{"formula": "amorphous In-Zn oxide (In:Zn = 2:1)", "case": "Zn atom (neighbours O at 1.95, 1.96, 2.01 and 2.07 Å; nearest metal Zn at 2.89 Å), defect-free, quenched sample 4", "xc": "r2SCAN ΔSCF", "remark": "not checked against measurements; a learned potential made the glass", "core-level Zn 2p binding-energy shift (relative to its element's mean in the defect-free film) [eV]": -0.07}
{"formula": "amorphous In-Zn oxide (In:Zn = 1:2)", "case": "Zn atom (with a share of the trapped electrons; neighbours O at 1.98, 2.00 and 2.01 Å; nearest metal In at 2.58 Å; 1.82 Å from the defect) at an O vacancy (charge 0; the missing O was bonded to 2 In and 2 Zn; nearest metals In at 1.8 Å, Zn at 1.8 Å, Zn at 2.5 Å, In at 2.7 Å and Zn at 3.1 Å)", "xc": "HSE06 ΔSCF on r2SCAN geometries", "remark": "not checked against measurements; a learned potential made the glass", "core-level Zn 2p binding-energy shift (relative to its element's mean in the defect-free film) [eV]": 0.09}
{"formula": "amorphous gallium zinc oxide with an atomic Ga:Zn ratio of 1:2", "case": "Zn atom (neighbours O at 1.92, 2.01 and 2.02 Å; H at 1.60 Å; nearest metal Zn at 2.80 Å; 1.6 Å from the defect) at interstitial H (charge -1; as H on metal; nearest metals Zn at 1.6 Å, Zn at 1.7 Å, Ga at 2.7 Å, Zn at 3.0 Å and Ga at 3.5 Å)", "xc": "LAK ΔSCF on r2SCAN geometries", "remark": "not checked against measurements; a learned potential made the glass; usually not the lowest form at this charge; includes a lasting rearrangement of the glass; without the cell's charged background, about 0.2 eV higher per unit of positive charge", "core-level Zn 2p binding-energy shift (relative to its element's mean in the defect-free film) [eV]": 0.19}
{"formula": "In-Ga-Zn oxide (amorphous, 1:3:6 metal atomic ratio)", "case": "Zn atom (neighbours O at 1.97, 1.98, 2.07, 2.23 and 2.29 Å; nearest metal Zn at 2.88 Å; 2.5 Å from the defect) at interstitial H (charge +1; as a hydroxyl; nearest metals Zn at 2.3 Å, Zn at 2.4 Å, Zn at 2.5 Å, Ga at 2.8 Å and Zn at 2.8 Å)", "xc": "HSE06 ΔSCF on r2SCAN geometries", "remark": "not checked against measurements; a learned potential made the glass; without the cell's charged background, about 0.2 eV higher per unit of positive charge", "core-level Zn 2p binding-energy shift (relative to its element's mean in the defect-free film) [eV]": 0.44}
{"formula": "a-InGaZnO4 obtained at a quenching rate of 270 K ps⁻¹", "case": "Zn atom (neighbours O at 1.93, 1.98, 2.02 and 2.11 Å; nearest metal Ga at 2.75 Å; 2.3 Å from the defect) at interstitial H (charge +1; as a hydroxyl; nearest metals Zn at 2.3 Å, Zn at 2.6 Å, In at 2.7 Å, Ga at 2.7 Å and Zn at 2.7 Å)", "xc": "LAK ΔSCF on r2SCAN geometries", "remark": "not checked against measurements; a learned potential made the glass; without the cell's charged background, about 0.2 eV higher per unit of positive charge", "core-level Zn 2p binding-energy shift (relative to its element's mean in the defect-free film) [eV]": 0.49}
{"formula": "amorphous gallium zinc oxide with an atomic Ga:Zn ratio of 1:5", "case": "Zn atom (with a share of the trapped electrons; neighbours O at 2.01 and 2.04 Å; H at 1.77 Å; nearest metal Ga at 2.41 Å; 1.25 Å from the defect) at an O vacancy with one H 2.3 Å away (charge -1; as H on metal; the missing O was bonded to 1 Ga and 3 Zn; the metals nearest to the vacant site are Zn at 1.3 Å, Ga at 1.5 Å, Zn at 2.0 Å, Zn at 2.4 Å and Zn at 3.5 Å)", "xc": "LAK ΔSCF on r2SCAN geometries", "remark": "not checked against measurements; a learned potential made the glass; metals trap two of the electrons, and in HSE06 such forms are almost never as stable as charge +1; without the cell's charged background, about 0.2 eV higher per unit of positive charge", "core-level Zn 2p binding-energy shift (relative to its element's mean in the defect-free film) [eV]": 0.20}
{"formula": "amorphous In-Zn oxide (In:Zn = 1:3)", "case": "Zn atom (with a share of the trapped electrons; neighbours O at 1.96 and 1.98 Å; nearest metal Zn at 2.53 Å; 1.5 Å from the defect) at an O vacancy (charge 0; the missing O was bonded to 4 Zn; nearest metals Zn at 1.2 Å, Zn at 1.5 Å, Zn at 2.6 Å, Zn at 3.0 Å and Zn at 3.0 Å)", "xc": "r2SCAN ΔSCF", "remark": "not checked against measurements; a learned potential made the glass; it may ionize in a larger cell; includes a lasting rearrangement of the glass", "core-level Zn 2p binding-energy shift (relative to its element's mean in the defect-free film) [eV]": 0.10}
{"formula": "amorphous indium zinc oxide with an atomic In:Zn ratio of 1:5", "case": "Zn atom (neighbours O at 1.93, 1.94 and 2.02 Å; H at 1.71 Å; nearest metal Zn at 2.73 Å; 1.71 Å from the defect) at an O vacancy holding one H (charge +1; as H on metal; the missing O was bonded to 4 Zn; nearest metals Zn at 1.9 Å, Zn at 2.0 Å, Zn at 2.1 Å, Zn at 2.1 Å and Zn at 3.5 Å)", "xc": "LAK ΔSCF on r2SCAN geometries", "remark": "not checked against measurements; a learned potential made the glass; without the cell's charged background, about 0.2 eV higher per unit of positive charge", "core-level Zn 2p binding-energy shift (relative to its element's mean in the defect-free film) [eV]": 0.17}